First-principles data

## ZnGeAsP (Cc), temperature: 300
Boltzmann equation in r²SCAN results
average κL at room temperature (BTE, r2SCAN): 22.19 W m-1 K-1
lowest principal lattice thermal conductivity at room temperature from the phonon Boltzmann equation with r2SCAN force constants: 20.89 W m-1 K-1
anisotropy factor κ_lat(max)/κ_lat(min) at room temperature from the BTE with the r2SCAN meta-GGA: 1.13
r2SCAN average phonon linewidth-to-frequency ratio at room temperature: 0.7 %
fractional contribution of intermode tunnelling to κph at room temperature from the phonon Boltzmann equation in r2SCAN: 0.38 %

## magnesium aluminate spinel (Fd-3m), temperature: 300
Boltzmann equation in r²SCAN results
average κL at room temperature (BTE, r2SCAN): 35.79 W m-1 K-1
lowest principal lattice thermal conductivity at room temperature from the phonon Boltzmann equation with r2SCAN force constants: 35.79 W m-1 K-1
anisotropy factor κ_lat(max)/κ_lat(min) at room temperature from the BTE with the r2SCAN meta-GGA: 1.00
r2SCAN average phonon linewidth-to-frequency ratio at room temperature: 0.8 %
fractional contribution of intermode tunnelling to κph at room temperature from the phonon Boltzmann equation in r2SCAN: 3.38 %
measured: thermal conductivity = 15.1 W/(m K) (spinel, ceramic)

## CdIn2GeN4 (Pmn21), temperature: 300
Boltzmann equation in r²SCAN results
average κL at room temperature (BTE, r2SCAN): 30.30 W m-1 K-1
lowest principal lattice thermal conductivity at room temperature from the phonon Boltzmann equation with r2SCAN force constants: 27.93 W m-1 K-1
anisotropy factor κ_lat(max)/κ_lat(min) at room temperature from the BTE with the r2SCAN meta-GGA: 1.14
average phonon linewidth-to-frequency ratio at room temperature from the Boltzmann transport equation with r2SCAN: 0.54 %
fractional contribution of intermode tunnelling to κph at room temperature from the phonon Boltzmann equation in r2SCAN: 0.42 %

## SiTeS (Pbcm), temperature: 300
Boltzmann equation in r²SCAN+rVV10 results
remark: relaxed again to a volume 8% smaller than its try's
average κL at room temperature (BTE, r2SCAN): 3.00 W m-1 K-1
lowest principal lattice thermal conductivity at room temperature from the phonon Boltzmann equation with r2SCAN force constants: 0.61 W m-1 K-1
anisotropy factor κ_lat(max)/κ_lat(min) at room temperature from the BTE with the r2SCAN meta-GGA: 12.68
average phonon linewidth-to-frequency ratio at room temperature from the Boltzmann transport equation with r2SCAN: 1.63 %
fractional contribution of intermode tunnelling to κph at room temperature from the phonon Boltzmann equation in r2SCAN: 1.74 %

## tetradymite-type Bi2Te2Se (R-3m), temperature: 300
Boltzmann equation in r²SCAN+rVV10 results
average κL at room temperature (BTE, r2SCAN): 1.94 W m-1 K-1
lattice thermal conductivity along the least conductive direction at room temperature (r2SCAN): 0.71 W m-1 K-1
r2SCAN anisotropy ratio (max/min) of the lattice thermal conductivity κL at room temperature: 3.61
r2SCAN average phonon linewidth-to-frequency ratio at room temperature: 3.0 %
fractional contribution of intermode tunnelling to κph at room temperature from the phonon Boltzmann equation in r2SCAN: 5.42 %
measured: thermal conductivity = 1.56 W/(m K) (conductivity 0.85e4 S/m)

## AgCdGaTe3 (I-42d), temperature: 300
Boltzmann equation in r²SCAN+rVV10 results
average κL at room temperature (BTE, r2SCAN): 1.55 W m-1 K-1
lowest directional κL at room temperature (r2SCAN+vdW): 1.39 W m-1 K-1
κ_lat anisotropy (most conductive over least conductive direction) at room temperature in r2SCAN with a dispersion correction: 1.18
mean relative phonon linewidth at room temperature (dispersion-corrected r2SCAN): 3.3 %
fractional contribution of intermode tunnelling to κph at room temperature from the phonon Boltzmann equation in r2SCAN: 9.23 %

## Ag2ZnSiTe4 (I-4), temperature: 300
Boltzmann equation in r²SCAN+rVV10 results
average κL at room temperature (BTE, r2SCAN): 1.04 W m-1 K-1
lowest principal lattice thermal conductivity at room temperature from the phonon Boltzmann equation with r2SCAN force constants: 0.99 W m-1 K-1
anisotropy factor κ_lat(max)/κ_lat(min) at room temperature from the BTE with the r2SCAN meta-GGA: 1.07
average phonon linewidth-to-frequency ratio at room temperature from the Boltzmann transport equation with r2SCAN: 3.86 %
fractional contribution of intermode tunnelling to κph at room temperature from the phonon Boltzmann equation in r2SCAN: 8.89 %

## Ag2MgSiSe4 (I-4), temperature: 300
Boltzmann equation in r²SCAN results
average κL at room temperature (BTE, r2SCAN): 0.51 W m-1 K-1
lowest principal lattice thermal conductivity at room temperature from the phonon Boltzmann equation with r2SCAN force constants: 0.46 W m-1 K-1
anisotropy factor κ_lat(max)/κ_lat(min) at room temperature from the BTE with the r2SCAN meta-GGA: 1.17
average phonon linewidth-to-frequency ratio at room temperature from the Boltzmann transport equation with r2SCAN: 5.48 %
fractional contribution of intermode tunnelling to κph at room temperature from the phonon Boltzmann equation in r2SCAN: 27.25 %